Formula & Symmetry & Case & Theory & Remark & Result \\
\hline
monoclinic ZrO$_{2}$ & #14 & As-on-Zr substitution (As$_\text{Zr}$), charge 0, spin 1/2, about C1 symmetry, nucleus: O with 3 Zr at 2.10 to 2.18 Å, 2.62 Å from the atom with the most spin & PBEsol on HSE06 geometries & this charge is never the stable one & isotropic ¹⁷O hyperfine coupling a -33.2 MHz; axial ¹⁷O hyperfine coupling b (A∥ = a + 2b) -13.2 MHz; quadrupole coupling eQVzz/h of ¹⁷O -0.97 MHz; net spin on the atom (in its Voronoi cell) 0.092 electrons \\
gas-phase dissociative ionization e⁻ + SiH2(py) → SiH(py) + H⁺ + 2 e⁻ & - & py: pyridine & ωB97M-V//ωB97X-D3(BJ) & not checked against measurements & thermochemical threshold energy at 0 K 16.50 eV \\